According to EAM (force field), Fe2CoPt (P-6m2) has a shear modulus (Hill average) of 40.00 GPa, a Young's modulus (Hill average) of 111.0 GPa, an elastic constant C11 of 227.1 GPa, an elastic constant C12 of 172.7 GPa, an elastic constant C13 of 104.1 GPa and an elastic constant C33 of 273.2 GPa. At the WC level, Tl2Se (P-3m1) (in the unit cell of In2Se) (remark: doubtful) shows a mean Fermi velocity of 7.877 10⁵ m/s.